First-principles data

Q: What does r²SCAN with HSE06 band edges give for an O interstitial in brownmillerite dicalcium aluminate (in the growth that favours it most) (remark: further charges may be stable)?
A: The ΔE_f(q = 0) with the Fermi energy at the VBM is 1.87 eV, the ΔE_f(q = -1) with the Fermi energy at the VBM is 3.34 eV and the ΔE_f(q = -2) with the Fermi energy at the VBM is 4.85 eV.

Q: What does r²SCAN with HSE06 band edges give for Mg incorporated on the Ga sublattice in ZnGa3ON3 in P1 (site 1a at 0.15 0.32 0.76, in equilibrium with the phases into which the crystal would decompose) (remark: further charges may be stable)?
A: The formation energy (E_F = E_g/2) is 2.39 eV.

Task: estimate the r²SCAN+rVV10 with HSE06 band edges result for O incorporated on the Te sublattice in wurtzite magnesium telluride.
Answer: 300 K emission peak width (FWHM) for capture of a VBM hole by the -1 charge state 0.26 eV

Task: estimate the r²SCAN result for a Ruddlesden-Popper Ba2RuO4(101) slab (top layer a half-occupied layer of O, then Ba).
Answer: direction-averaged surface stress (tensile positive) 1.0 N/m